Computed values

crystal & functional & remark & zero-frequency dielectric constant \\
\hline
a-HfO$_2$-Al$_2$O$_3$-La$_2$O$_3$ (molar ratio 73.4:18.4:8.2) & r2SCAN meta-GGA & a learned potential made the glass & 16.0 \\
amorphous Mg45Si39B16 oxynitride with 44% N & r2SCAN meta-GGA & a learned potential made the glass & 8.06 \\
amorphous Y51Si49 oxide & r2SCAN meta-GGA & a learned potential made the glass & 11.5 \\
a-Al$_{0.62}$B$_{0.2}$Si$_{0.18}$O$_{0.7}$N$_{0.59}$ & r2SCAN meta-GGA & a learned potential made the glass & 8.67 \\